Simulation summary

| formula | case | theory | remark | result |
|---|---|---|---|---|
| oxygen vacancy near the a-Al2O3/β-Ga2O3(-201) interface | 1.0 Å into the amorphous Al2O3 from interface 2, total charge 0, reaction: the O vacancy + H2 → 2 H on its cations | r²SCAN + harmonic transition-state theory | one path at one site in one model; only H's modes are counted, with one too many at the saddle; no tunnelling; not checked against measurements | KIE (kH/kD) of the forward reaction at 125 °C 2.6; KIE (kH/kD) of the forward reaction at 400 °C 1.9; factor by which the reverse reaction is faster with hydrogen than with deuterium at 125 °C 1.7; factor by which the reverse reaction is faster with hydrogen than with deuterium at 400 °C 1.3 |
| reaction Zr(CH3O)(MeCp)2(CH3)(g) + Si2H6(g) → ZrSi2(s) + MeCpH(g) + cyclo[C(CH2)CHCHCHCH](g) + 1/2 C2H4(g) + HCHO(g) + 4 H2(g) | MeCpH: 1-methylcyclopentadiene | RPBE//rev-vdW-DF2 | this method missed its lab check, putting depositions too far uphill | ΔE_elec of reaction 3.58 eV; free energy of reaction, ΔGr, at 200 °C and a partial pressure of 1 bar for each gas -0.26 eV; free energy of reaction, ΔGr, at 300 °C and a partial pressure of 1 bar for each gas -0.95 eV; free energy of reaction, ΔGr, at 400 °C and a partial pressure of 1 bar for each gas -1.64 eV |
| cubic diamond (C) | C self-interstitial, spin-polarized, total moment 1 μB at charge state -1 and 0 μB at charge state -2, not the lowest-energy structure but a metastable one at charge state -2 | DD-r²SCAN | one charge would lose its carrier to a band; such values missed their lab check | vertical luminescence energy for valence-band hole capture, initial defect charge -2 5.57 eV |
| amorphous oxide with a metal composition of In:Ga:Zn = 3:1:1 | O atom (bonded to 2 In, 1 Ga and 1 Zn; 2.94 Å from the defect) at an O vacancy holding one H (charge -1; as H on metal; the missing O was bonded to 2 In and 2 Zn; nearest metals Zn at 1.7 Å, Zn at 1.9 Å, In at 2.4 Å, Zn at 2.5 Å and Ga at 3.2 Å) | LAK on r²SCAN geometries | such values missed their lab check; a learned potential made the glass; it may ionize in a larger cell; metals trap two of the electrons, and in HSE06 such forms are almost never as stable as charge +1; includes a lasting rearrangement of the glass | ¹⁷O quadrupole coupling C_Q (eQV_zz/h) 1.51 MHz |